When La₆Ni₆P₁₇ (space group I4̄3m) is calculated with r2SCAN meta-GGA (remark: without LO-TO splitting), the top optical phonon is 425 cm-1.
We ran r2SCAN+U+rVV10 on CoMn₅O₁₂ (space group C2/m) (remark: without LO-TO splitting) and found that its top optical phonon is 649 cm-1.
We ran r2SCAN meta-GGA on Sr₂ZnHfS₅ (space group Cmc2₁) (remark: without LO-TO splitting) and found that its top optical phonon is 358 cm-1.
When Ruddlesden-Popper Ba₃Zr₂S₇ (space group P4₂/mnm) is calculated with r2SCAN+rVV10 (remark: without LO-TO splitting), the top optical phonon is 442 cm-1.
When Heusler Co₂TiGe is calculated with r2SCAN meta-GGA (remark: without LO-TO splitting), the top optical phonon is 267 cm-1.
When TaPd (space group P4/nmm) is calculated with r2SCAN meta-GGA (remark: without LO-TO splitting), the top optical phonon is 198 cm-1.
When Sr₂CdUO₆ (space group P2₁/c) is calculated with r2SCAN meta-GGA (remark: without LO-TO splitting), the top optical phonon is 718 cm-1.
We ran r2SCAN+U on Sr₂CoTaO₆ (space group Fm3̄m) (remark: without LO-TO splitting) and found that its top optical phonon is 866 cm-1.
We ran r2SCAN+rVV10 on Ba2LaInSe5 (space group Cmc21) (remark: without LO-TO splitting) and found that its top optical phonon is 244 cm-1.
We ran r2SCAN meta-GGA on Zn₄B₂S₆O₂₅ (space group P3̄) (remark: without LO-TO splitting) and found that its top optical phonon is 1444 cm-1.
When Bi₂B₈O₁₅ (space group P1̄) is calculated with r2SCAN meta-GGA (remark: without LO-TO splitting), the top optical phonon is 1554 cm-1.
When KScH₂As₂O₈ (space group C2/c) is calculated with r2SCAN meta-GGA (remark: without LO-TO splitting), the top optical phonon is 3230 cm-1.
We ran r2SCAN meta-GGA on KLiBeF₄ (space group P6₃) (remark: without LO-TO splitting) and found that its top optical phonon is 874 cm-1.
When huntite-type SmFe₃(BO₃)₄ is calculated with r2SCAN+U (remark: without LO-TO splitting), the top optical phonon is 1300 cm-1.
We ran r2SCAN meta-GGA on B2 ErZn (space group Pm-3m) (remark: without LO-TO splitting) and found that its top optical phonon is 138 cm-1.
When Ru2O3F3 (space group R-3) is calculated with r2SCAN meta-GGA (remark: without LO-TO splitting), the top optical phonon is 786 cm-1.
We ran r2SCAN+rVV10 on Ag(NH₃)Br (space group P2₁/m) (remark: without LO-TO splitting) and found that its top optical phonon is 3488 cm-1.
We ran r2SCAN+rVV10 on LiNO₂·H₂O (space group P2₁/c) (remark: without LO-TO splitting) and found that its top optical phonon is 3444 cm-1.
We ran r2SCAN meta-GGA on ZnSnP2 (space group P-4m2) (remark: without LO-TO splitting) and found that its top optical phonon is 336 cm-1.
When HgGeSe (space group P2₁/m) is calculated with r2SCAN+rVV10 (remark: without LO-TO splitting), the top optical phonon is 174 cm-1.
We ran r2SCAN+rVV10 on YInSe₂ (space group R3m) (remark: without LO-TO splitting) and found that its top optical phonon is 201 cm-1.
When MgGeN₂ (space group Cm) is calculated with r2SCAN meta-GGA (remark: without LO-TO splitting), the top optical phonon is 809 cm-1.
When Nd₂TeS₂ (space group P3̄m1) is calculated with r2SCAN+rVV10 (remark: without LO-TO splitting), the top optical phonon is 275 cm-1.
When SrYAgS₃ (space group Cmcm) is calculated with r2SCAN meta-GGA (remark: has imaginary modes; without LO-TO splitting), the top optical phonon is 296 cm-1.